## one HCl molecule on free-standing monolayer h-BN with a triangular 16-atom hole (ten B and six N) whose 12 rim atoms are replaced by O, weakly bound in the physisorption well above the upper face, relaxed defect asymmetric between its faces
r2SCAN+rVV10 results
Cl-H bond length in the molecule: 1.290 Å
maximum displacement of the membrane atoms: 0.05 Å
total magnetic moment μ_tot (spin contribution): 0.00 Bohr magnetons